Computed values

Crystal; Case; Theory; Remark; Increase in resistance-area product over the clean boundary [fΩ m²]; Specific resistance (resistance × area) [fΩ m²]; R̄ [%]; Landauer G/A [×10¹⁵ S/m²]
symmetric Σ9 (221)[1-10] tilt boundary with W-for-Al substitution in NiAl (CsCl prototype); solute coverage 1.35 atoms/nm²; r2SCAN + Landauer transport; "this method missed its lab check on pure metals' clean boundaries; a lower structure may exist; may not be converged"; 0.1; 1.21; 56.3; 0.4635
Mg at the [1-10]-tilt Σ3 (112) coherent twin boundary in body-centered cubic W; substitutional solute on the W site, 8.13 atoms nm⁻²; PBEsol + Landauer transport; "the same calculation in r2SCAN missed its lab check on pure metals' clean boundaries; the functionals differ widely on the added resistance; may not be converged"; 0.533; 1.50; 58.0; 0.3872
Sn substituting for Al at the Σ3 (111)[1-10] symmetric tilt grain boundary in CsCl-type RuAl; 6.49 solute atoms per nm²; LAK + Landauer transport; "the same calculation in r2SCAN missed its lab check on pure metals' clean boundaries; may not be converged"; -0.5; 1.03; 58.9; 0.5701
carbon-containing Σ = 3 (112)[1-10] symmetrical tilt boundary in face-centred cubic Ir; interstitial solute, 5.52×10¹⁴ atoms/cm²; PBEsol + Landauer transport; "the same calculation in r2SCAN missed its lab check on pure metals' clean boundaries; the solute changed the boundary's structure; may not be converged"; 0.031; 0.594; 54.5; 0.9172
Cl at the symmetric tilt GB in hcp Ru with boundary plane (10-13) and tilt axis [1-210]; substitutional solute on the Ru site, 2.25 atoms nm⁻²; LAK + Landauer transport; "the same calculation in r2SCAN missed its lab check on pure metals' clean boundaries; may not be converged"; 0.163; 0.482; 45.9; 0.9538
(101)-twinned MnP-type NiSi with Si replaced by Ti at the twin boundary; solute coverage 0.99 atoms/nm²; PBEsol + Landauer transport; "the same calculation in r2SCAN missed its lab check on pure metals' clean boundaries; a lower structure may exist; may not be converged"; 0.42; 2.02; 56.1; 0.2773
Ag-decorated Σ5(001) twist GB in fcc-Rh; substitutional solute on the Rh site, 1.38 atoms nm⁻²; r2SCAN + Landauer transport; "this method missed its lab check on pure metals' clean boundaries; may not be converged"; 0.041; 0.439; 51.1; 1.164
Ti at the Σ11 [1-10] symmetric tilt grain boundary with (332) boundary plane in fcc Cu; substitutional solute on the Cu site, 0.83 atoms nm⁻²; PBEsol + Landauer transport; "the same calculation in r2SCAN missed its lab check on pure metals' clean boundaries; may not be converged"; 0.103; 0.284; 24.2; 0.8505
Sc solute at the Σ5(001) twist GB in bcc Mo; substitutional solute on the Mo site, 1.01 atoms nm⁻²; LAK + Landauer transport; "the same calculation in r2SCAN missed its lab check on pure metals' clean boundaries; may not be converged"; 0.030; 1.21; 59.2; 0.4876
S substituting for Al at the Σ5 (310)[001] symmetric tilt grain boundary in θ-CuAl2; 1.1 solute atoms per nm²; r2SCAN + Landauer transport; "this method missed its lab check on pure metals' clean boundaries; may include another fault beside the boundary; may not be converged"; 0.185; 0.687; 38.9; 0.5661
oxygen-containing Σ = 3 (112)[1-10] symmetrical tilt boundary in face-centred cubic Al; interstitial solute, 5.12×10¹⁴ atoms/cm²; r2SCAN + Landauer transport; "this method missed its lab check on pure metals' clean boundaries; the solute changed the boundary's structure; may not be converged"; 0.243; 0.582; 45.1; 0.7755
Sn substituted for Ti at the (131) twin boundary in TiSi2 (C54 structure); solute density 1.37 per nm², axis labels chosen so that a < b < c; LAK + Landauer transport; "the same calculation in r2SCAN missed its lab check on pure metals' clean boundaries; may not be converged"; 0.050; 1.96; 55.2; 0.2816